Compound	Space group	Case	Functional	Remark	Result
WTiC₂ (tungsten titanium carbide)	P31m	manganese incorporated on the titanium sublattice (MnTi) (3-fold site), 1 in every 9 substituted	GGA-PBEsol	-	D(E) averaged from about 0.4 eV below to about 0.4 eV above E_F 0.474 states/eV per atom
WPO₅	C2/c	sulfur incorporated on the oxygen sublattice (SO) (site 1 of 3), 1 in every 20 substituted	r²SCAN+D3(BJ)-ATM	-	D(E) averaged from about 0.4 eV below to about 0.4 eV above E_F 0.313 states/eV per atom
C15 TiCo2	Fd-3m	-	GGA-PBEsol	-	D(E) averaged from about 0.4 eV below to about 0.4 eV above E_F 1.393 states/eV per atom
ScZrAuZn	P4mm	-	HSE	-	D(E) averaged from about 0.4 eV below to about 0.4 eV above E_F 0.676 states/eV per atom
Ag₅Cu₄ intermetallic	P31m	-	GGA-PBEsol	-	D(E) averaged from about 0.4 eV below to about 0.4 eV above E_F 0.293 states/eV per atom
Cu₃AsS₄	P4̄3m	neutral arsenic on the sulfur site (AsS), 32-atom supercell	GGA-PBEsol	-	D(E) averaged from about 0.4 eV below to about 0.4 eV above E_F 0.417 states/eV per atom
CrPd₆Zn intermetallic	Pmmm	nickel incorporated on the zinc sublattice (NiZn), 1 in every 4 substituted	r²SCAN	-	D(E) averaged from about 0.4 eV below to about 0.4 eV above E_F 0.958 states/eV per atom; spin polarization P close to the Fermi level -8.67 %; net spin magnetisation per cell 2.889 μ_B; maximum spin magnetic moment on a single atom 3.449 μ_B
ZrTiI5Br	Cm	-	r²SCAN	-	D(E) averaged from about 0.4 eV below to about 0.4 eV above E_F 0.326 states/eV per atom; spin polarization P close to the Fermi level 49.20 %
Pd₁₃Te₃ (palladium telluride)	Fd3̄m	sulfur incorporated on the tellurium sublattice (STe) (site 2 of 2), 1 in every 6 substituted	BEEF-vdW	-	D(E) averaged from about 0.4 eV below to about 0.4 eV above E_F 0.642 states/eV per atom
RhPt6Au	P4/mmm	Hg substituting for Au, 1 in 4	rMS-RPBEl	-	D(E) averaged from about 0.4 eV below to about 0.4 eV above E_F 1.401 states/eV per atom
CdSn₂Te₃ (cadmium tin telluride)	I4/mmm	bismuth incorporated on the tin sublattice (BiSn), 1 in every 10 substituted	GGA-PBEsol	-	D(E) averaged from about 0.4 eV below to about 0.4 eV above E_F 0.222 states/eV per atom
Pt₄Pd₃Al intermetallic	C2/m	zinc incorporated on the aluminum sublattice (ZnAl), 1 in every 4 substituted	r²SCAN	-	D(E) averaged from about 0.4 eV below to about 0.4 eV above E_F 0.949 states/eV per atom
IrCo₂Ni intermetallic	P4/mmm	manganese incorporated on the cobalt sublattice (MnCo), doped with 25% manganese	DFT-LDA	-	D(E) averaged from about 0.4 eV below to about 0.4 eV above E_F 1.473 states/eV per atom; spin polarization P close to the Fermi level -1.74 %; net spin magnetisation per cell 7.781 μ_B; maximum spin magnetic moment on a single atom 2.402 μ_B
Ti₃In intermetallic	P4/mmm	-	HSE	-	D(E) averaged from about 0.4 eV below to about 0.4 eV above E_F 0.731 states/eV per atom
TiNb₁₅ intermetallic	Pm3̄m	-	r²SCAN	-	D(E) averaged from about 0.4 eV below to about 0.4 eV above E_F 1.417 states/eV per atom
Sn₃Ge₂ (tin germanide)	I4̄m2	neutral vacancy on the tin sublattice (VSn) (site 1 of 3), 30-atom supercell	DFT-LDA	-	D(E) averaged from about 0.4 eV below to about 0.4 eV above E_F 0.239 states/eV per atom
Sc₃RhZn₈ intermetallic	Cm	neutral vacancy on the scandium sublattice (VSc) (next to 1 Rh, 3 Sc and 12 Zn), 36-atom supercell	vdW-DF3-opt2	-	D(E) averaged from about 0.4 eV below to about 0.4 eV above E_F 0.517 states/eV per atom
TiPdTe₄ (titanium palladium telluride)	P3̄m1	-	HISS	-	D(E) averaged from about 0.4 eV below to about 0.4 eV above E_F 0.351 states/eV per atom
Ir3Rh	C2/m	-	OFR2	-	D(E) averaged from about 0.4 eV below to about 0.4 eV above E_F 1.054 states/eV per atom
La4Pt	I4/m	Zn substituting for Pt, 1 in 5	r²SCAN+SOC	-	D(E) averaged from about 0.4 eV below to about 0.4 eV above E_F 1.228 states/eV per atom
SnSi₃CGe₃	Pmm2	-	LAK	-	D(E) averaged from about 0.4 eV below to about 0.4 eV above E_F 0.104 states/eV per atom
Sn₄As₃S	Cmmm	neutral boron interstitial (Bᵢ), 32-atom supercell	v2-sregTM	-	D(E) averaged from about 0.4 eV below to about 0.4 eV above E_F 0.370 states/eV per atom
fluorite-type PtAl2	Fm-3m	Ga substituting for Pt, 1 in 16	GAM	-	D(E) averaged from about 0.4 eV below to about 0.4 eV above E_F 0.363 states/eV per atom
Y8CuTe4Se3	R-3m	neutral Y vacancy (next to 1 Cu, 2 Se and 3 Te), 32-atom cell	r²SCAN	-	D(E) averaged from about 0.4 eV below to about 0.4 eV above E_F 0.439 states/eV per atom
Sn₃Ge₃Si	P1	-	DFT-LDA	-	D(E) averaged from about 0.4 eV below to about 0.4 eV above E_F 0.099 states/eV per atom
CoAg₄Cu₃ intermetallic	P3m1	palladium incorporated on the silver sublattice (PdAg) (next to 9 Ag and 3 Cu), doped with 6.25% palladium	GGA-PBEsol	-	D(E) averaged from about 0.4 eV below to about 0.4 eV above E_F 0.522 states/eV per atom; spin polarization P close to the Fermi level -40.93 %; net spin magnetisation per cell 6.347 μ_B; maximum spin magnetic moment on a single atom 1.691 μ_B
Ti₂Mo₃Si₃ (titanium molybdenum silicide)	C2/c	silver incorporated on the titanium sublattice (AgTi), 1 in every 8 substituted	GGA-PBEsol	-	D(E) averaged from about 0.4 eV below to about 0.4 eV above E_F 0.625 states/eV per atom
MgZr₃N (magnesium zirconium nitride)	Pmmm	neutral zirconium on the magnesium site (ZrMg), 30-atom supercell	HISS	-	D(E) averaged from about 0.4 eV below to about 0.4 eV above E_F 0.500 states/eV per atom
Y₈Ge₃PS₄	R3̄m	-	r²SCAN+SOC	-	D(E) averaged from about 0.4 eV below to about 0.4 eV above E_F 0.185 states/eV per atom
Ga₂SbS₄	I4/m	germanium incorporated on the antimony sublattice (GeSb), 1 in every 4 substituted	r²SCAN	doubtful: the average over energy may be far from the value at the Fermi level itself, and can even change the other way	D(E) averaged from about 0.4 eV below to about 0.4 eV above E_F 0.311 states/eV per atom
TaN (tantalum nitride)	P6̄2m	lutetium incorporated on the tantalum sublattice (LuTa) (6-fold site), 1 in every 18 substituted	GGA-PBEsol	-	D(E) averaged from about 0.4 eV below to about 0.4 eV above E_F 0.126 states/eV per atom
MoN (molybdenum nitride)	P6₃/mmc	arsenic incorporated on the molybdenum sublattice (AsMo) (site 1 of 2), 1 in every 16 substituted	r²SCAN+SOC	-	D(E) averaged from about 0.4 eV below to about 0.4 eV above E_F 0.364 states/eV per atom